Calculated properties

CH₂NH surface species on an Al₃Ta(110) slab with aluminum termination was studied in rev-vdW-DF2, where its shortest bond from adsorbate C to surface Ta equals 2.42 Å, its shortest bond from adsorbate N to surface Al equals 1.94 Å, its C-H bond length within the adsorbate equals 1.10 Å, its C-N bond length within the adsorbate equals 1.51 Å and its N-H bond length within the adsorbate equals 1.03 Å.
tricarbonyl(1,3-cyclohexadiene)ruthenium adsorbed on bare θ-TaN(0001), ending in Ta (coverage 1.12 per nm², intact) was studied in vdW-DF2 (remark: the surface is metastable, as it has a lower form), where its shortest bond from adsorbate C to surface Ta equals 2.19 Å.